Computed values

MACE-MPA-0 (machine-learned potential) predicts that Sr2TaO2S2 (Imm2) (remark: without LO-TO splitting) has a highest Γ-point phonon frequency of 583 cm^-1. PBEsol predicts that AlGa3N2Sb2 (Cm, monoclinic) has a unit cell dimension a of 11.77 angstrom, a unit-cell parameter b of 3.090 angstrom, a c lattice constant of 9.016 angstrom, a ρ of 5.864 g cm⁻³, an average nearest-neighbor distance ⟨dNN⟩ of 2.140 angstrom and an angle between the a and c axes of the conventional cell of 118.7 °. rSCAN gives Y2InGaO6 (R3) a calculated VBM–CBM gap of 3.47 eV. PBEsol gives ordered Hf0.5Ti0.5O2 (C2/m, monoclinic) ((001) biaxial strain, ε = -1.6%) an average of the two in-plane principal stresses (tension taken as positive) of -4.433 GPa. PBEsol gives NiPdSi2 (P21, monoclinic) (at p = 12 GPa) a cell volume per atom of 11.9 A^3/atom. PBE gives wurtzite ZnTe (P63mc) (+1% biaxial strain in the (0001) plane) a lowest zone-center optical phonon frequency (negative if imaginary) of 39.30 cm^-1. PBE gives Hf3Si3N8 (P-6, hexagonal) a ρ of 6.279 g cm⁻³, an average nearest-neighbor distance ⟨dNN⟩ of 1.843 angstrom and a c lattice constant of 3.176 angstrom. vdW-DF-cx+U gives ordered Mg0.5Zn0.5O (Cmmm, orthorhombic) ((001) biaxial strain, ε = -1.6%) a cell volume per atom of 11.9 A^3/atom.